ZnPt2Sr2 (Immm) by r2SCAN -> electrons per atom (filled shells, Pt 5d) 9.4, band centre from the Fermi level (filled shells, Pt 5d) -3.06 eV, electrons per atom (filled shells, Zn 3d) 10, band centre from the Fermi level (filled shells, Zn 3d) -7.38 eV
Ni (R-3m) by r2SCAN -> elastic constant (C11) 371 GPa, elastic constant (C12) 155 GPa, elastic constant (C13) 118 GPa, elastic constant (C33) 395 GPa, elastic constant (C44) 82.8 GPa, elastic constant (C14) 9.5 GPa
ScY7 (Fm-3m) by r2SCAN -> log moment slope with log volume 0.98, hydrostatic bulk modulus 38.3 GPa
CeAg2KCl8 (P-1) by HSE06 -> sizes of the largest moments within atomic spheres (Ag) 0.15 μB, sizes of the largest moments within atomic spheres (Cl) 0.10 μB
Rb3CmO4 (P2/c) by r2SCAN -> effective density of valence states at 300 K 1.3e+20 per cm³, distance to the next valence band of its spin 0.39 eV, distance to the valence top of the other spin 1.05 eV
PuY3Cs3O8 (R-3m) by r2SCAN -> formation energy -3.02 eV per atom
Ir3Mn2La (P6/mmm) by r2SCAN -> elastic constant (C11) 264 GPa, elastic constant (C12) 104 GPa, elastic constant (C13) 122 GPa, elastic constant (C33) 307 GPa, elastic constant (C44) 75.5 GPa
Ti2Ra3S7 (I4/mmm) by r2SCAN+rVV10 shifted to the HSE06 gap -> refractive index at 589 nm (across c) 3.62, refractive index at 589 nm (along c) 3.83
Li2MnI4 (I-42m) by r2SCAN+U+rVV10 -> nearest neighbours (Mn–I) 2.72 Å, nearest neighbours (Li–I) 2.79 Å
Sn8AlSr4 (Pmm2) by r2SCAN -> states at Fermi level with spin-orbit coupling 0.47 per eV per atom
Mg3MoN3 (Cmcm) by r2SCAN -> bulk modulus 76 GPa
ScAgGa (P63/mmc) by r2SCAN -> unscreened plasma energy of free electrons 5.30 eV, least unscreened plasma energy over polarisations 4.27 eV, lowest plasmon 12.77 eV, plasmonic quality −ε1/ε2 at 633 nm 0.39, sunlight absorbed by an opaque piece 43 %, daylight through a 10 nm film 37 %